{"formula": "Zr2NiGeSi", "sg": "C2/m, No. 12", "xc": "DFT-r2SCAN", "bare intraband plasma frequency ħω_p [eV]": 2.79, "minimum unscreened plasma energy over polarizations [eV]": 2.67, "lowest plasmon excitation energy [eV]": 17.95, "solar absorptivity of the opaque material [%]": 48, "T_vis of a 10 nm film [%]": 26, "spectral width of the indefinite-permittivity range [eV]": 0.00}